DFT results

[DFT (PBEsol)] perovskite SrHfO3 supercell of 8 formula units with 1 Hf replaced by Y and another 1 by Ta, lowest arrangement found, stress-free, space group P-1, pseudocubic axes a ≤ b ≤ c, single domain at 0 K and fixed strain (remark: not checked against measurements): large-signal ε_r (E ∥ a, ±1 MV/cm) = 40.9, ΔP_a at E = 1 MV/cm = 3.53 μC cm⁻², volumetric energy density on charging to 1 MV cm⁻¹ along a = 1.75 J/cm³
[LAK on r2SCAN geometries] amorphous In-Ga-Zn oxide (In:Ga:Zn = 5:1:6), In atom (bonded to 7 O; 3.90 Å from the defect) at an O vacancy (charge 0; the missing O was bonded to 1 In and 3 Zn; nearest metals In at 1.5 Å, Zn at 1.5 Å, Zn at 2.4 Å, Zn at 2.9 Å and In at 3.5 Å) (remark: such values missed their lab check, which had only other elements; a learned potential made the glass; it may ionize in a larger cell): nuclear quadrupole interaction constant C_Q(¹¹⁵In) = 175 MHz
[transition-state theory on ωB97M-V//r2SCAN+rVV10] β-Si3N4(0001) bearing 6.0 NH2 groups and 6.0 NH groups per nm², reaction N-HfCl3* + N2H4 → N-HfCl2(NHNH2)* + HCl (co-reactant's ligand exchange; following N-H* + HfCl4 → N-HfCl3* + HCl; the grafted Hf is bonded to one N and three NH2 of the surface), slab model with a 1.50 nm² lateral cell (remark: r2SCAN+rVV10 missed its lab check on barriers; a higher saddle may lie on the way; the products lie above the transition state): base-10 logarithm of the rate constant (s⁻¹) at 300 °C, with an intermediate as the initial state = 1.1, base-10 logarithm of the rate constant (s⁻¹) at 400 °C, with an intermediate as the initial state = 2.8
[DLPNO-CCSD(T)/CBS//B3LYP-D4 plus ωB97M-V/SMD solvation] Si nitride Si-N bond cleavage by HF2⁻ (Si(OH)F2-NHSiH3 cluster, aqueous phase), extra explicit waters: 3, etchant: 1 M, mechanism: associative (remark: this method missed its lab check; ωB97M-V's Si-N barriers are far below those from measured etch rates): effective activation Gibbs energy at 25 °C (maximum rise above the lowest preceding minimum, reactants included) = 25.6 kJ mol⁻¹, log10 of the Eyring rate constant per bond (s⁻¹) at 25 °C and 1 M etchant = 8.3
[rev-vdW-DF2] GeH2 on unpassivated, bare Cu(111), coverage 1.14 per nm², reacted: split into Ge (on Cu) and 2 × H (on Cu), 2 Ge-H bonds opened (remark: the same calculation in r2SCAN+rVV10 missed its lab check; other products may be lower): energy change on reactive adsorption of the gas-phase molecule (negative if exothermic) = -2.78 eV
[DFT (r2SCAN)] interstitial H in amorphous In2O3, charge +1, as a hydroxyl whose O is bonded to In at 2.23 Å, In at 2.28 Å, In at 2.38 Å, In at 2.58 Å, with the next O 1.93 Å from H (remark: a learned potential made the glass; this method's wavenumbers just missed their lab check): ν_O-H (harmonic) = 3624 cm-1, d_O-H = 0.970 angstrom, Bader charge on H = 0.59 e
[HSE06 ΔSCF on r2SCAN+rVV10 geometries] SiO2(101) (α-cristobalite, single SiOH: 4.9 nm⁻²), surface O atom (bonded to H and Si, and to Hf of the adsorbate; level with the adsorbate-free surface's top heavy atom) beside the adsorbed product of the step Hf-O-H* + SiH3(NiPr2) → Hf-O-SiH3* + HNiPr2 (earlier: HfCl4 binds at O-H and loses Cl as HCl, then H2O replaces the grafted group's Cl with OH, releasing HCl (three times)), surface concentration Γ = 0.61 nm⁻² (remark: its lab check passed, but had no case like this; the product may have lower forms): O 1s core ionization energy (relative to the vacuum level of the surface with no adsorbate, calibrated using one experimental peak) = 539.69 eV, XPS chemical shift of O 1s from the substrate component = 1.74 eV
[r2SCAN+rVV10] phosphosilicate glass with one P to eight Si (modelled as Si32P4O74), one NO molecule, at one cell's bottleneck, in a ring of 12 Si, 1 P and 13 O atoms, centred 2.22 Å from the nearest atom of the undisturbed glass, closest contact O to O 2.51 Å (remark: not checked against measurements; the glass is a bond-switching model; the search can miss sites where the gas takes an electron or reacts): permeation activation energy E_P (maximum along the most favorable pathway through the glass, measured from the free gas) = 0.54 eV, activation energy for diffusion, from the most stable site to the top of the easiest path through the glass = 0.88 eV, ΔE_ZPE for the barrier to permeation = 0.04 eV
[a mean-field microkinetic model on optB88-vdW//rev-vdW-DF2 (worse than guessing on published processes)] NiSi2 thermal ALD with sequential Ni(Cp)2 and Si3H8 pulses on Si-terminated NiSi2(111), doses: 10 Pa for 2 s then 100 Pa for 10 s, with 5 s purges (remark: this model missed its lab check; growth from the precursor alone may be false; the model has no sink for the precursor's carbon, so any that stays limits growth; the window has gaps; a dose's limit may be the assumed depth at some temperatures): minimum temperature of the ALD window, scanned from 50 to 400 °C = 150 °C
[PBEsol on r2SCAN geometries] CoSi2 (Fm-3m), Ge migration by the interstitial mechanism (remark: not checked against measurements; a lower, disordered structure isn't counted): activation energy for migration in three dimensions = 2.84 eV, dissolution energy of Ge at the rate-limiting saddle point (reference: bulk germanium) = 4.64 eV
[PBE0-D3(BJ)//ωB97X-D3(BJ)] formation of Cl⁻ and neutral AlCl2(py) by DEA to AlCl3(py) in the gas phase, py: pyridine (remark: not checked against measurements): 0 K thermochemical threshold energy = 1.69 eV
[DFT (r2SCAN)] non-crystalline In-Zn oxide of metal composition In:Zn = 1:3, Zn atom (bonded to 4 O; 3.90 Å from the defect) at an O vacancy holding one H (charge +1; as H on metal; the missing O was bonded to 1 In and 3 Zn; nearest metals Zn at 2.0 Å, Zn at 2.0 Å, In at 2.4 Å, Zn at 2.4 Å and Zn at 3.2 Å) (remark: such values missed their lab check; a learned potential made the glass; the sign means little, as η is near 1): ⁶⁷Zn NMR quadrupolar coupling parameter C_Q = -16.1 MHz, quadrupolar asymmetry parameter η_Q = 0.91
[rev-vdW-DF2 with HSE06 band edges] O1 Zn1, C incorporated on the O sublattice (CO), μ_i = μ_i(pure element) for every species (remark: not checked against measurements): defect formation energy at mid-gap = 7.32 eV, stable charge state q at midgap E_F = 1 e
[r2SCAN-D4//ωB97X-D3(BJ)] gas-phase ion-pair formation e⁻ + Hf(NMe2)2(OMe) → Hf(NMe2)(OMe)⁺ + NMe2⁻ + e⁻ (remark: not checked against measurements): 0 K thermochemical threshold energy = 9.07 eV
[PBEsol (partly with r2SCAN force constants) + T-matrix and Boltzmann transport] In1 P1, O incorporated on the P sublattice (OP), -1 charge state, excluding phonon scattering by free carriers (remark: the same calculation in r2SCAN missed its lab check on dopants that give free carriers; the defect's scattering is probably a little low; from a small supercell, whose images affect the defect strongly): defect concentration for a 10% reduction in lattice thermal conductivity at 300 K = 5.7e+18 cm⁻³, defect concentration for a 50% reduction in lattice thermal conductivity at 300 K = 9.9e+19 cm⁻³
[optB88-vdW//rev-vdW-DF2] AlH(CH3)Br* ⟶ Al(CH3)Br* + H* at the Al-terminated (110) facet of γ-phase TiAl (remark: this method puts whole depositions too far uphill): reaction energy at infinite separation of the adsorbed species = -0.45 eV
[HSE06 on r2SCAN geometries] low-density amorphous InGaZnO4 (4.75 g/cm³), Zn atom (bonded to 4 O; 3.88 Å from the defect) at interstitial H (charge +1; as a hydroxyl; nearest metals Ga at 2.2 Å, Zn at 2.3 Å, Zn at 2.4 Å, In at 3.1 Å and Ga at 3.1 Å) (remark: such values missed their lab check; a learned potential made the glass; includes a lasting rearrangement of the glass): ⁶⁷Zn NMR quadrupolar coupling parameter C_Q = 28.0 MHz
[TASK on r2SCAN+rVV10 geometries] MFM capacitor at V = 0 (film: Pca21 Hf0.5Zr0.5O2 (001), both electrodes: W (110)), 8 cation planes thick, ordered alloy, bcc W strained to fit the film, abrupt single-domain model, polarization counted from cubic fluorite, with 1/2 O added and 1/2 H added for each outermost cation at its top interface, polarized away from the top interface (remark: not checked against measurements): normal component of the electric field within the film (negative if directed against the polarisation) = 1.1 MV/cm
[scalar-relativistic r2SCAN] two-atom system of uncharged Sr and Ta in free space, lowest electronic state found, positive when Ta carries the partial positive charge: dipole moment with the atoms 2.4 Å apart = -3.13 D, dipole moment with the atoms 2.6 Å apart = -2.36 D
[harmonic transition-state theory on r2SCAN+rVV10//rev-vdW-DF2] NH3* + Cl* → NH2* + HCl* on Si-terminated RhSi(011) (MnP-type, b < a < c) (remark: the same calculation in rev-vdW-DF2 missed its lab check on barriers): log10 of the backward rate constant in site⁻¹ s⁻¹ at 300 °C and unit coverages = 12.5
[DFT (r2SCAN)] Ni2 Si1 (Pnma), O at a vacancy trap on the Ni sublattice, lowest-energy Ni site, O coordinated by 2 Si and 2 Ni, vacancy formation energy included, O referenced to O2 gas and Ni to the pure element (remark: not checked against measurements): heat of solution without zero-point correction = 0.13 eV, heat of solution with zero-point correction = 0.16 eV
[LC-ωPBE-D3(BJ)/SMD//B3LYP-D4] aqueous cleavage of the Si-O bond of SiF2-O in the ring SiF2O(SiH2O) (a cluster model of strained SiO2) by acid hydrolysis with H3O⁺, extra explicit waters: 3, etchant: 1 M, mechanism: associative (remark: this method missed its lab check; no saddle was found, so a constrained structure stands in for it; probably too high, as the hydronium must stay beside the bond): ΔG of TS1 for Si-O bond formation at 25 °C with respect to the separate reactants = 38.4 kJ mol⁻¹
[r2SCAN+rVV10//rev-vdW-DF2] adsorbed TiI on Si-terminated C54-TiSi2(111) (remark: the same calculation in rev-vdW-DF2 missed its lab check): formation energy, ΔE_form, using solid Ti, HI gas and H2 gas as references = -2.57 eV
[RPBE//r2SCAN+rVV10] LaF3 (0001), reaction La(Me2amd)* + F* + H(Me2amd)(g) → La(Me2amd)2* + HF(g) (Me2amd = N,N'-dimethylacetamidinate) at a top La atom (originally bonded to 9 F), periodic surface cell, 1.33 nm² in area (remark: not checked against measurements; a state may be metastable): energy of reaction for ligand uptake = 1.79 eV